Computed values

an O vacancy with added NH near the interface of amorphous SiO2 on amorphous InGaZnO4 (model 2), 3.2 Å into the amorphous InGaZnO4 from interface 1; DFT-r2SCAN (remark: one site in one model; the passivant doesn't stay bonded at the defect; not checked against measurements); EB vs. free NH radical, positive if bound, constant charge 0 5.32 eV; binding energy relative to an isolated NH radical (positive if bound) with the Fermi level at the conduction band minimum of amorphous InGaZnO4 5.32 eV